First-principles data

[LAK on r2SCAN geometries] In-doped cubic ZnS (F-43m) with 3.12% of the Zn sites substituted (8.0×10²⁰ cm⁻³), without spin-orbit coupling, periodic arrangement of neutral dopant atoms, undoped bulk r2SCAN cell dimensions (remark: not checked against measurements): mean energy of the minority-spin In s level in the conduction band (above the valence band edge) = 3.51 eV, bottom of the minority-spin In s level in the conduction band (above the valence band edge) = 3.33 eV, top of the minority-spin In s level in the conduction band (above the valence band edge) = 3.70 eV, filling of the minority-spin In s level in the conduction band = 0.0 %, share on In of the minority-spin In s level in the conduction band = 44 %
[r2SCAN ΔSCF on r2SCAN+rVV10 geometries] bare C54-phase TiSi₂(001), N atom (in C6H18HfN3; bonded to 2 C and Hf, and to Ti of the surface; one of 2 alike) of reacted HfCp(NMe2)3 (split into C6H18HfN3 (on Si and Ti) and C5H5 (on Ti)), adsorbed at a surface density of 0.64 × 10¹⁴ per cm² (remark: not checked against measurements; the thin slab distorts; the surface is metastable, as it has a lower form; other products may be lower): core-level N 1s binding-energy shift (relative to N bonded to 2 C and Hf in gaseous HfCp(NMe2)3, a mean over 3 such atoms, after adding the adsorbate-free surface's work function) = -0.73 eV, initial-state part of the N 1s shift (relative to N bonded to 2 C and Hf in gaseous HfCp(NMe2)3, a mean over 3 such atoms, after adding the adsorbate-free surface's work function) = 1.28 eV, final-state (screening) part of the N 1s shift (relative to N bonded to 2 C and Hf in gaseous HfCp(NMe2)3, a mean over 3 such atoms, after adding the adsorbate-free surface's work function) = -2.01 eV
[RPBE ΔSCF on r2SCAN+rVV10 geometries] pristine iridium (111) substrate, C atom (in a molecule with no bond to the surface; bonded to H, N and 2 C; one of 2 alike) of intact adsorbed SiH3(NiPr2), adsorbed at a surface density of 0.98 × 10¹⁴ per cm² (remark: its lab check passed, but had no case like this; at best metastable, as a reacted form is lower): C 1s core-level binding energy (CLBE, Fermi-level reference, aligned to one measured peak) = 284.66 eV
[rev-vdW-DF2] I* on Al-terminated Al₃Ti(110) with C preadsorbed at a coverage of 10.7 nm⁻², periodic surface cell of 1.4 square nanometres (remark: the surface itself rearranges; the layer rearranges into a lower form than its reference; the layer has a lower arrangement that the search missed; may include a further rebuilding of the surface): adsorption-induced work function change = -0.01 eV, maximum harmonic vibrational wavenumber of the adsorbate = 118 cm^-1
[RPBE//r2SCAN+rVV10] H-covered GaP(001)-2×2, neutral O atom on P's site, one H on each dimer, 1.18 nm² cell (remark: r2SCAN+rVV10 missed its lab check; includes a rearrangement of the surface; the dopant has lost some of that site's bonds): segregation energy from the ninth atomic layer to the top atomic layer (a covered site) (negative if favourable) = -1.17 eV, segregation energy from the ninth atomic layer to the top atomic layer (a threefold site next to one anion) (negative if favourable) = -0.69 eV, E_seg (atomic layer 9 → 5, negative = favorable) = -0.27 eV
[ωB97X-D3(BJ)] gaseous Si(OMe)3(Me-amd), name: (N,N'-dimethylacetamidinato)trimethoxysilane: Si Hirshfeld charge = 0.54 e, min. Hirshfeld charge, single OCH3 ligand = -0.16 e, maximum Hirshfeld group charge q(OMe) of an individual methoxo ligand = -0.15 e, Hirshfeld group charge of the N,N'-dimethylacetamidinate = -0.07 e
[DFT-r2SCAN] amorphous In-Ga-O with In:Ga = 3:1, O atom (bonded to 2 In and 1 Ga; 3.61 Å from the defect) at interstitial H (charge -1; as a hydroxyl; nearest metals Ga at 2.3 Å, In at 2.7 Å, In at 2.8 Å, In at 2.9 Å and In at 3.1 Å) (remark: not checked against measurements; a learned potential made the glass; metals trap two of the electrons, and in HSE06 such forms are almost never as stable as charge +1; includes a lasting rearrangement of the glass; without the cell's charged background, about 0.2 eV higher per unit of positive charge; with the core hole its sign may differ): initial-state ΔBE(O 1s) vs. the O mean in the defect-free film = -0.35 eV, defect-induced initial-state shift in the O 1s binding energy of the same atom = -0.11 eV
[DFT-PBEsol] vacancy-compensated Ga-doped ZrO₂ in the antipolar Pbca structure, 6.25% Ga on cation sites, 1.56% V_O on O sites, -2% biaxial strain relative to the polar phase's (111) plane, lowest-energy orientation for this phase, one Zr₃₀Ga₂O₆₃ SQS cell (remark: not checked against measurements): shortest edge length of the pseudo-cubic unit cell = 4.974 Å, median of the three pseudocubic lattice parameters = 5.045 Å, maximum pseudocubic lattice parameter = 5.197 Å
[r2SCAN on HSE06 geometries] wurtzite AlN (P63mc), B on Al's site next to a vacancy of N, charge 0, spin 1/2, about Cs symmetry, nucleus: B with 3 N at 1.60 to 1.62 Å, part of the defect and with the most spin: ¹¹B quadrupolar coupling constant CQ = -0.02 MHz, net spin within the atom's Voronoi cell = 0.533 electrons
[LAK on r2SCAN geometries] low-density non-crystalline InGaZnO₄ (mass density 5.53 g/cm³), Zn atom (bonded to 5 O; 2.46 Å from the defect) at two interstitial H from a split H2 (charge 0; as one H on metal and a hydroxyl; the metals nearest to either H are Zn at 1.6 Å, Ga at 2.4 Å, Zn at 2.5 Å, Ga at 2.6 Å and Zn at 2.7 Å) (remark: such values missed their lab check; a learned potential made the glass): ⁶⁷Zn NQCC (C_Q) = -16.5 MHz
[r2SCAN on HSE06 geometries] baddeleyite-type HfO₂, calcium–niobium defect pair (CaHf–NbHf), charge -2, spin 1/2, about C1 symmetry, nucleus: O with 1 Nb at 2.03 Å and 2 Hf at 2.06 to 2.11 Å, 2.03 Å from the atom with the most spin (remark: the sign means little, as η is near 1): CQ(¹⁷O) = 1.50 MHz
[DFT-r2SCAN] amorphous In-Zn oxide (In:Zn = 1:5), Zn atom (bonded to 4 O at 1.93 to 2.04 Å), defect-free, quenched sample 5 (remark: such values missed their lab check; a learned potential made the glass): ⁶⁷Zn NQCC (C_Q) = 28.6 MHz, electric field gradient asymmetry parameter = 0.45
[r2SCAN molecular dynamics] Si₀.₅Ge₀.₅(100)-(2×1) with one H per dimer atom and 3.3 Cl per nm² substituted for H, recoil ejection of Cl from the surface, Cl knocked outward at 0° to the surface normal, no atom higher, 1 Cl-Si bond to the substrate, 1.22 nm² supercell at 0 K (remark: not checked against measurements): est. post-escape outward K.E. of Cl (recoil energy 5.075 eV) = 0.13 eV, est. post-escape outward K.E. of Cl (recoil energy 6.109 eV) = 1.40 eV
[DFT-HSE06] bixbyite In₂O₃ (Ia3̄, no. 206), technetium-on-indium substitution (TcIn), charge +1, spin 3/2, on the In site with 6 O at a mean 2.18 Å, about S6 symmetry, nucleus: In with 6 O at 2.12 to 2.27 Å, 3.35 Å from the atom with the most spin, mean of 6 alike: quadrupolar coupling constant CQ of ¹¹⁵In = 145 MHz, asymmetry parameter η = 0.80, net spin within the atom's Voronoi cell = 0.009 electrons, atomic s spin population ρs (PAW sphere) = 0.007 electrons, p-orbital spin population in the atom's PAW sphere = 0.004 electrons, Nd↑ − Nd↓ in the atom's PAW sphere = 0.001 electrons
[G0W0@ωB97X-D3(BJ)//ωB97X-D3(BJ)] gaseous SiH(OEt)2, name: diethoxohydridosilicon (remark: not checked against measurements): vertical ionization energy from occupied level 19 (counted from the HOMO, degenerate levels as one) = 31.0 eV, vertical ionization energy from occupied level 20 (counted from the HOMO, degenerate levels as one) = 31.5 eV
[ωB97X-D3(BJ)] gaseous MnCp(CO)2(PH3)⁺, doublet, cation of: dicarbonyl(cyclopentadienyl)(phosphine)manganese: largest angle subtended at Mn by C and P = 95 degrees, Cp–Mn–P bond angle = 125 degrees
[rev-vdW-DF2] NH₃(ads) on Rh(211) with an initial EtCp coverage of 1.7 per nm², periodic surface cell of 1.78 square nanometres: total net Bader charge summed over the adsorbate atoms = 0.14 e, adsorption-induced work function change = -0.26 eV, maximum harmonic vibrational wavenumber of the adsorbate = 3448 cm^-1
[rev-vdW-DF2] reaction Al(N(CH3)2)I* → AlI* + N(CH3)2* on Al/Cu-terminated θ-CuAl2(101) (remark: this method puts whole depositions too far uphill): reaction energy with each species adsorbed separately = 0.18 eV
[DD-r2SCAN] zinc-blende CdTe, germanium-on-cadmium substitution (GeCd), M_tot = 1 μ_B at q = +1, M_tot = 0 μ_B at q = 0 (remark: from an extrapolated curve; such barriers missed their lab check, and real ones can be far lower): classical electron-capture energy barrier from the crossing of the configuration-coordinate curves, initial charge +1 = 0.34 eV
[DFT-HSE06] zinc-blende ZnSe (F-43m), vacancy of Zn, net spin 1 μB at charge -1 and 0 μB at charge -2 (remark: from an extrapolated curve; such values missed their lab check): lattice relaxation energy in charge state -1, starting from the relaxed structure of charge state -2 = 0.21 eV, Huang–Rhys factor for lattice relaxation after the charge-state change -2 → -1, evaluated in charge state -1 = 16
[RPBE//r2SCAN+rVV10] hydroxylated wurtzite ZnO(0001), OH_br density = 5.6 nm⁻² (br = bridging), reaction O-ZnEt* + O → O-ZnO* + Et (ligand's substitution by a radical; following O-H* + ZnEt2 → O-ZnEt* + C2H6; the grafted Zn is bonded to one O and one OH of the surface), 1.08 nm² simulation cell (remark: not checked against measurements; charge probably enters the slab's conduction band, so it's sensitive to the k-mesh and method; its electronic state is in doubt; the polar slab has an unscreened field; the surface has already gained unpaired spins): ΔE_ads before reaction (negative if bound) = -1.72 eV
[DFT-PBEsol] (OH + H)/Si(100)-(2×1) with one pair on every dimer and all pairs oriented alike along the row, band of the symmetric Si-C stretch of CH3 bonded to Si (mixed with the symmetric Si-O stretch of O bonded to two Si; one mode per cell) at the reacting site after the step O-H* + SiMe3(NMe2) → O-SiMe3* + HNMe2, slab model with a cell area of 1.2 nm² (remark: not checked against measurements; the product may have lower forms): IR intensity per cell with the field normal to the surface = 0.8 km/mol
[r2SCAN+rVV10] initially bare α-Al2O3(1-102), after replacing 12.3 O per nm² by S, reaction O(surface) + H2S(g) → S(surface) + H2O(g), in-plane supercell area: 1.22 nm2 (remark: not checked against measurements; a rebuilt layer, which a real surface needn't reach): mean energy change of the reaction on going from zero to this coverage = 0.84 eV, average reaction energy from 8.2 per nm² to this coverage = 0.94 eV
[DFT-HSE06] hexagonal GaN, cadmium–cadmium defect pair (CdGa–CdGa), charge +1, spin 3/2, about C1 symmetry, nucleus: Ga with 4 N at 1.94 Å, 5.18 Å from the atom with the most spin (remark: the isotropic part lacks core polarization): ⁶⁹Ga A-tensor eigenvalue of least magnitude = -30.2 MHz, middle principal value of A(⁶⁹Ga) by magnitude = -32.0 MHz, largest-magnitude principal value of the ⁶⁹Ga hyperfine tensor = -32.1 MHz
[PBEsol on HSE06 geometries] rutile GeO₂ (P4₂/mnm, no. 136), technetium-on-germanium substitution (TcGe), charge 0, spin 3/2, about D2h symmetry, nucleus: Tc with 6 O at 1.97 to 1.98 Å, part of the defect and with the most spin (remark: not checked against measurements): eQV_zz/h for the technetium-99 nucleus = -15.8 MHz
[PW6B95-D3(BJ)//ωB97X-D3(BJ)] the reactant complex of the gas-phase protolysis Ti(CH3CH(CH3)O)4 + HI → Ti(CH3CH(CH3)O)3I + CH3CH(CH3)OH, singlet (remark: not checked against measurements): relative enthalpy ΔH at 298 K (isolated reactants taken as zero) = -31.4 kJ/mol
[DFT-r2SCAN] amorphous In-Ga-O with In:Ga = 1:5, O atom (bonded to 4 Ga; 3.96 Å from the defect) at interstitial H (charge +1; as a hydroxyl; nearest metals Ga at 2.3 Å, Ga at 2.5 Å, Ga at 2.6 Å, Ga at 2.7 Å and Ga at 2.9 Å) (remark: not checked against measurements; a learned potential made the glass; without the cell's charged background, about 0.2 eV higher per unit of positive charge; with the core hole its sign may differ): initial-state ΔBE(O 1s) vs. the O mean in the defect-free film = 0.60 eV, defect-induced initial-state shift in the O 1s binding energy of the same atom = 0.20 eV
[HSE06-D3(BJ)//r2SCAN+rVV10] hydroxylated α-cristobalite SiO₂(101) (4.9 OH/nm², single silanols), etch step (*CH2)SiF2(CH3) + HF(g) + NH3(g) → *CH3 + NH3(g) + SiF3(CH3)(g) (HF breaking the last Si-C back bond, with NH3 as the proton's relay), lateral cell size: 1.63 nm² (remark: not checked against measurements; a proton is already shared or passed in the adsorbed state): energy of co-adsorption of both molecules prior to reaction (exothermic negative) = -1.66 eV
[DD-PBE0 on HSE06 geometries] anatase TiO₂, aluminum–fluorine defect pair (AlTi–FO), charge +1, spin 1/2, about C1 symmetry, nucleus: Al with 5 O at 1.84 to 1.94 Å and 1 F at 1.90 Å, part of the defect, 1.94 Å from the atom with the most spin (remark: a lower, rearranged state exists): net spin within the atom's Voronoi cell = -0.005 electrons
[DFT-r2SCAN] amorphous Ga-Zn oxide (Ga:Zn = 2:1), O atom (bonded to 2 Ga and 1 Zn; 3.11 Å from the defect) at interstitial H (charge +1; as a hydroxyl; nearest metals Zn at 2.3 Å, Ga at 2.4 Å, Zn at 2.8 Å, Ga at 3.0 Å and Ga at 3.1 Å) (remark: such values missed their lab check; a learned potential made the glass): ¹⁷O C_Q = 5.31 MHz, electric field gradient asymmetry parameter = 0.52
[PW6B95-D3(BJ)//ωB97X-D3(BJ)] gas-phase reaction MoH2Cp2 + cyclo[NHSiH2NHSiH2] → MoH(cyclo[NSiH2NHSiH2])Cp2 + H2, second reactant: a molecular model of a silazane ring of two Si; surface modeled: silicon nitride (remark: not checked against measurements; a structure keeps a stray imaginary mode): Δ‡H at 298 K (singlet PES, referenced to separated reactants) = 230.3 kJ/mol
[r2SCAN+rVV10] (001)-oriented tetragonal P4mm BaTiO₃ sandwiched between SrO-terminated SrRuO₃(001) (bottom) and Ir(001) (top), with the electrodes shorted, 17 cation planes thick, ending in TiO2, cubic perovskite SrRuO3 and fcc Ir strained to fit the film, abrupt single-domain model, polarized away from the top interface, reached by spontaneous reversal from the opposite polarity, planes counted from the interface that the polarization points away from (remark: not checked against measurements): layer-projected DOS at the Fermi energy, cation layer 13 = 0.00022 per eV per cation, layer-projected DOS at the Fermi energy, cation layer 14 = 2.1e-05 per eV per cation, layer-projected DOS at the Fermi energy, cation layer 15 = 0.0030 per eV per cation, layer-projected DOS at the Fermi energy, cation layer 16 = 0.0012 per eV per cation, layer-projected DOS at the Fermi energy, cation layer 17 = 0.058 per eV per cation